Compound  Symmetry  System  Functional  Remark  Isotropic ²⁷Al hyperfine coupling a [MHz]  Axial ²⁷Al hyperfine coupling b (A∥ = a + 2b) [MHz]
wurtzite AlN  P63mc  Sc on Al's site next to Y on Al's site, charge -1, spin 1/2, about C1 symmetry, nucleus: Al with 4 N at 1.87 to 1.90 Å, 5.31 Å from the atom with the most spin  HSE06 hybrid DFT  the isotropic part lacks core polarization  24.2  1.09
α-Al2O3  R-3c  Ca on Al's site next to Hf on Al's site, charge -1, spin 1/2, about C3 symmetry, nucleus: Al with 6 O at 1.84 to 2.01 Å, 3.52 Å from the atom with the most spin, mean of 3 alike  HSE06 hybrid DFT  the isotropic part lacks core polarization  2.63  0.58